Simulation summary

| Crystal | Case | Theory | Remark | Result |
|---|---|---|---|---|
| the transition state of the gas-phase oxygen transfer RhCl(PF3)2 + N2O → RhOCl(PF3)2 + N2 | singlet path | ωB97X-D3(BJ) | spin-contaminated | magnitude of the imaginary frequency 1100 cm-1; Rh-N distance (additional bond between the two reactants) 3.01 Å; Rh-N Mayer bond order (additional bond between the two reactants) 0.15; total Hirshfeld charge on the first reactant's atoms 0.10 e; magnitude of the net spin population on the first reactant's atoms 0.46 |
| the transition state of the gas-phase oxidative addition Ir(EtCp)(CO) + H2O → IrH(EtCp)(OH)(CO) | triplet path | ωB97X-D3(BJ) | - | magnitude of the imaginary frequency 180 cm-1; total Hirshfeld charge on the first reactant's atoms 0.16 e; net spin population on the first reactant's atoms 1.17 |
| transition state of the gas-phase reaction Hf(CH3O)(MeCp)2(CH3) + B(OH)(OSiH3)2 → Hf(OB(OSiH3)2)(CH3O)(MeCp)2 + CH4 | singlet path; second reactant: a molecular model of boron's hydroxyl; surface modeled: silica | ωB97X-D3(BJ) | another of the model's groups binds in the highest saddle, which may lie too low | magnitude of the imaginary frequency 1246 cm-1; Hf-H distance (additional bond between the two reactants) 2.08 Å; Hf-H Mayer bond order (additional bond between the two reactants) 0.23; O-B distance (additional bond between the two reactants) 1.55 Å; O-B Mayer bond order (additional bond between the two reactants) 0.71; total Hirshfeld charge on the first reactant's atoms 0.45 e |
| transition state of the gas-phase protolysis MoO2Br2 + CH3C(O)OH → MoO2(CH3C(O)O)Br + HBr | singlet reaction channel | ωB97X-D3(BJ) | - | magnitude of the imaginary frequency 47 cm-1; total Hirshfeld charge on the first reactant's atoms 0.05 e |
| TS for the gas-phase reaction MoOF4 + (CH3)3CNH2 → MoO((CH3)3CNH)F3 + HF, a protolysis | singlet reaction channel | ωB97X-D3(BJ) | - | magnitude of the imaginary frequency 232 cm-1; total Hirshfeld charge on the first reactant's atoms -0.10 e |
| transition state of the gas-phase reaction MoH2Cp2 + HOSiH2OSiH2OH → MoH(OSiH2OSiH2OH)Cp2 + H2 | singlet path; path: direct proton transfer from the second OH; second reactant: a molecular model of a pair of neighbouring silanols; surface modeled: silica | ωB97X-D3(BJ) | - | magnitude of the imaginary frequency 599 cm-1; Mo-O distance (additional bond between the two reactants) 2.86 Å; Mo-O Mayer bond order (additional bond between the two reactants) 0.19; Mo-H distance (additional bond between the two reactants) 2.37 Å; Mo-H Mayer bond order (additional bond between the two reactants) 0.17; total Hirshfeld charge on the first reactant's atoms 0.63 e |
| TS for the gas-phase reaction WOF4 + (CH3)3CNH2 → WO((CH3)3CNH)F3 + HF, a protolysis | singlet reaction channel | ωB97X-D3(BJ) | - | magnitude of the imaginary frequency 199 cm-1; total Hirshfeld charge on the first reactant's atoms -0.18 e |
| transition structure for formation of GeH4 and AlH2Cl via gas-phase ligand exchange of GeH3Cl with AlH3 | singlet reaction channel | ωB97X-D3(BJ) | - | magnitude of the imaginary frequency 287 cm-1; Ge-Al distance (additional bond between the two reactants) 3.03 Å; Ge-Al Mayer bond order (additional bond between the two reactants) 0.18; total Hirshfeld charge on the first reactant's atoms 0.10 e |
| the transition state of the gas-phase ligand exchange Si(OCH3)4 + Zn(C2H5)2 → Si(CH2CH3)(OCH3)3 + Zn(C2H5)(CH3O) | singlet path | ωB97X-D3(BJ) | - | magnitude of the imaginary frequency 162 cm-1; Si-Zn distance (additional bond between the two reactants) 2.56 Å; Si-Zn Mayer bond order (additional bond between the two reactants) 0.14; O-Zn distance (additional bond between the two reactants) 2.24 Å; O-Zn Mayer bond order (additional bond between the two reactants) 0.18; total Hirshfeld charge on the first reactant's atoms -0.09 e |
| transition state of the gas-phase abstraction Cu(P(CH3)3)(acac) + NH2 → Cu(CH3C(O)CHC(CH2)O)(P(CH3)3) + NH3 | doublet path; acac: acetylacetonate | ωB97X-D3(BJ) | - | magnitude of the imaginary frequency 1770 cm-1; total Hirshfeld charge on the first reactant's atoms 0.04 e; net spin population on the first reactant's atoms 0.44 |
| SiCl2I2 + HI → SiClI3 + HCl TS (protolysis, gas phase) | singlet reaction channel | ωB97X-D3(BJ) | - | magnitude of the imaginary frequency 386 cm-1; total Hirshfeld charge on the first reactant's atoms 0.04 e |
| transition structure for formation of WO2(CH3)Cl and Ga(CH3)2Cl via gas-phase ligand exchange of WO2Cl2 with Ga(CH3)3 | singlet reaction channel | ωB97X-D3(BJ) | - | magnitude of the imaginary frequency 111 cm-1; O-Ga distance (additional bond between the two reactants) 2.00 Å; O-Ga Mayer bond order (additional bond between the two reactants) 0.52; total Hirshfeld charge on the first reactant's atoms -0.21 e |
| gas-phase transition state en route from CrO2Cl2 and BCl3 to the addition product CrO(BCl2O)Cl3 | elementary reaction 2 of 2 in the spin-singlet route | ωB97X-D3(BJ) | - | magnitude of the imaginary frequency 190 cm-1; total Hirshfeld charge on the first reactant's atoms 0.06 e |
| transition structure for formation of HfClI3 and SiCl3I via gas-phase ligand exchange of HfI4 with SiCl4 | singlet reaction channel | ωB97X-D3(BJ) | - | magnitude of the imaginary frequency 63 cm-1; total Hirshfeld charge on the first reactant's atoms 0.08 e |
| transition state of the gas-phase abstraction Cu(acac)2 + Cl → Cu(CH3C(O)CHC(CH2)O)(acac) + HCl | triplet path; acac: acetylacetonate | ωB97X-D3(BJ) | - | magnitude of the imaginary frequency 1062 cm-1; C-Cl distance (additional bond between the two reactants) 2.83 Å; C-Cl Mayer bond order (additional bond between the two reactants) 0.13; total Hirshfeld charge on the first reactant's atoms 0.19 e; net spin population on the first reactant's atoms 1.57 |
| transition state of the gas-phase ligand exchange Cu(dmap)2 + SiH2Cl2 → CuH(dmap) + SiHCl2OCH(CH2N(CH3)2)(CH3) | doublet path, step 1 of 2; dmap: 1-dimethylamino-2-propoxide | ωB97X-D3(BJ) | - | magnitude of the imaginary frequency 87 cm-1; Cu-Si distance (additional bond between the two reactants) 2.62 Å; Cu-Si Mayer bond order (additional bond between the two reactants) 0.18; Cu-Cl distance (additional bond between the two reactants) 2.34 Å; Cu-Cl Mayer bond order (additional bond between the two reactants) 0.55; total Hirshfeld charge on the first reactant's atoms 0.51 e |